First-principles data

monoclinic hafnium oxide, W at the Hf position, net spin 2 μB at charge 0 and 3 μB at charge -1
functional: r²SCAN
remark: from an extrapolated curve; such barriers missed their lab check, and real ones can be far lower
classical barrier to electron trapping by the defect in charge state 0, from configuration-coordinate curves: 0.16 eV
Marcus-theory energy barrier to electron capture, initial charge 0: 0.15 eV